Simulation summary

[r2SCAN+rVV10] Cl-terminated Si0.5Ge0.5(100)-(2×1) (one Cl per dimer atom), reaction SiH2Cl2 → SiH2Cl* + Cl* (opening one of the surface's Si-Ge bonds), 1.22 nm² cell (remark: one random arrangement of the alloy): length of the new Si-Ge bond in the product = 2.44 Å, length of the new Cl-Si bond in the product = 2.06 Å